DFT results

formula & space group & system & method & remark & result & observed \\
\hline
InMnVF6 & P312 & (11-20) surface, 11.0 Å film & HISS & doubtful: the cells may differ in a second way, such as a distortion that only some of them made, so their differences needn't come from the stated change & calculated band gap 3.7 eV & - \\
MgCdZn₃Te₅(100) surface & Imm2 & 6.6 Å thick layer & DFT (r2SCAN) & - & VBM depth below vacuum 5.4 eV & - \\
Ti8ZnSb2 & C2/m & (001) surface, 19.1 Å film & hybrid DFT (HSE06) & doubtful: it includes the strain energy of another functional's geometry & γ_surf 1.6 J/m^2 & - \\
Hf₃ZrCo₂ & Pmc2₁ & gold-on-cobalt substitution (next to 5 Hf and 2 Zr), sublattice concentration 1/8 & DFT-LDA & doubtful: it includes the strain energy of another functional's geometry & substitution energy 0.1 eV & - \\
BaTeS₃(001) surface & Pnma & 11.0 Å thick layer & hybrid DFT (HSE06) & - & average nearest-neighbor distance ⟨d_NN⟩ 2.527 angstrom; slab thickness d between the centres of the outermost atoms 9.844 angstrom; shortest interatomic distance 2.344 angstrom & - \\
Pb₅Sn₂Se₇(001) surface & C2/m & 9.5 Å thick layer & hybrid DFT (HSE06) & - & calculated lowest direct band-gap energy E_dir 0.954 eV & - \\
Ga₄AlP₃Sb₂ & Cm & neutral interstitial gallium, 30-atom simulation cell, with respect to the elemental phases & DFT (PBEsol) & - & formation enthalpy 2.2 eV & - \\
SmTl₃(111) surface & Pm3̄m & 5.5 Å thick layer & r2SCAN+SOC & - & electron work function 3.4 eV & - \\
keatite (SiO₂) & - & gallium-on-silicon substitution (site 1 of 2), sublattice concentration 1/12 & PBEsol+D3(BJ) & - & calculated largest energy gap near the Fermi level 5.290 eV & undoped SiO2 (phase not stated): band gap 9.0 eV (300 K) \\
Ta₁₀W₈CoRu & I4/mmm & - & SevenNet-l3i5 (machine-learned potential) & - & incompressibility 256 GPa & - \\
ZrNbCGe & P3̄m1 & - & PET-OMat-S (machine-learned potential) & - & incompressibility 168 GPa & - \\
Sr6Cu5AgZn6 & P-6 & - & BEEF-vdW & doubtful: it includes the strain energy of another functional's geometry & formation energy referenced to the P6̄2m phases of SrAgZn and SrCuZn -0.747 meV atom⁻¹ & - \\
NaBa2RuO6 & - & (110) film, about 12 Å thick & DFT (PBEsol) & - & unit-cell parameter a 5.789 angstrom; cell length b 8.186 angstrom; average nearest-neighbor distance ⟨d_NN⟩ 2.072 angstrom; height difference Δz between the highest and lowest atoms 10.94 angstrom & - \\
ScNi2 & Fd-3m & Zr substituting for Sc, 1 in 8 & MACE-MPA-0 (machine-learned potential) & - & substitution energy 0.2 eV & - \\
TiAu₄(101) surface & I4/m & 6.7 Å thick layer & DFT (r2SCAN) & - & electron work function 5.0 eV & - \\
gamma-TiAl & - & indium-on-aluminum substitution, sublattice concentration 1/16 & SCAN & - & density of states N(E) averaged over approximately E_F ± 0.4 eV 0.785 states/eV per atom & - \\